First-principles data

Q: What does r2SCAN+rVV10 give for HfMoSe₈Sn₂ in C2/m, No. 12 (-1.5% biaxial strain parallel to (010))?
A: The total magnetic moment per atom is 0.16 μB per atom.

Task: estimate the r2SCAN+SOC result for AsHf₆Sb₂ in P6̄2m, No. 189.
Answer: ΔH_f -0.63 eV/atom

Q: What does B3LYP give for Ge2As2Te5 in P-3m1 (+1.5% uniaxial strain along [0001])?
A: The calculated min. direct gap is 1.138 eV.

Q: What does r2SCAN give for Sc3Rh2Pt in P4/mmm (-2% biaxial strain in the (001) plane)?
A: The calculated energy band gap is 0.00 eV.